DFT results

Calculations on Ta-O bond breaking by OH⁻(aq) in Ta2O5 modeled as a TaO(OH)2-OTaO(OH)2 cluster (3 further explicit waters, etchant at 1 mol/L, hydrolysis) with ωB97M-V/C-PCM//B3LYP-D4 (remark: this method missed its lab check; the metal has fewer neighbors than in many solids, so may react far more easily than its film; the metal may hold too few waters; ωB97M-V's barriers on metals are below measured ones; forms with a further bridge, which can be much lower, were left out) yield a maximum Gibbs energy rise from the reactants or any minimum to a later transition state at 25 °C of 98.2 kJ mol⁻¹ and a base-10 logarithm of the per-bond Eyring rate in s⁻¹ at 25 °C and an etchant concentration of 1 mol L⁻¹ of -4.4.
Calculations on a single Zn interstitial in amorphous SiO2 containing one OH group for every six Si atoms (charge +2, mean over cells' lowest sites) with DFT-r2SCAN (remark: the glass is a bond-switching model) yield a net atomic charge of Zn from Bader analysis of 1.45 e and a total magnetisation of 0 μB.
With optB88-vdW//rev-vdW-DF2, we obtain for flake-C13 adsorbed on Ir(111) (flake-C13: three fused rings of six bare carbon atoms, around one that they share) (remark: the same calculation in rev-vdW-DF2 missed its lab check) a ΔE_form (ref. CH4(g) and H2(g)) of 21.36 eV.
Calculations on CH3N* → CH2N* + H* on Ru(0001) with harmonic transition-state theory on rev-vdW-DF2 (remark: this method missed its lab check on barriers) yield a log10 k_fwd (s⁻¹) at 200 °C of 6.7, a log10 k_fwd (s⁻¹) at 300 °C of 7.7, a log10 k_fwd (s⁻¹) at 400 °C of 8.5 and a log10 of the reverse rate constant in s⁻¹ at 300 °C, per site at unit coverages of 6.7.